free-standing wurtzite (P6_3mc) GaN(0001) slab with 6 cation layers, 2×2 cell, adsorbates: OH⁻ (positive face) and H⁺ (negative face), coverage 1 per 35 Å² on each face / r2SCAN+rVV10 (remark: not checked against measurements; without spin, though a triplet is lower in r2SCAN+rVV10; it may have no barrier to the lower form; only metastable) / polar displacement in the film's middle as a share of the bulk's (along the bulk's direction) 91 % / polar displacement of the cations relative to the anions in the film's middle (in-plane magnitude) 0.000 Å / polar displacement of the cations relative to the anions in the film's middle (toward the positive face) 0.582 Å